Q: What does r2SCAN give for tetragonal La2NiPt4Sb3 (space group P-4m2)?
A: The mean net atomic charge of La from Bader analysis is 1.65 e, the mean net atomic charge of Ni from Bader analysis is 0.12 e, the mean net atomic charge of Pt from Bader analysis is -1.10 e and the mean net atomic charge of Sb from Bader analysis is 0.32 e.